First-principles data

## amorphous HfO$_2$ surface with an OH density of 6.7 nm⁻², reaction O-H* + Ru(EtCp)2 → O-Ru(EtCp)* + EtCpH (Ru(EtCp)2 = bis(ethylcyclopentadienyl)ruthenium) at a full inhibitor layer of acetylacetone (enol) (bound by Hacac + OH* → C5H7O2* + H2O; 3.3 per nm²), less one molecule per cell,, 1.19 nm² cell
HSE06-D3(BJ)//r2SCAN+rVV10 results
remark: not checked against measurements; a higher saddle may lie on the way; crowded by its periodic images; from a constrained structure, not a true saddle; one patch of a glass that a learned potential made
activation barrier from the adsorbed state: 3.38 eV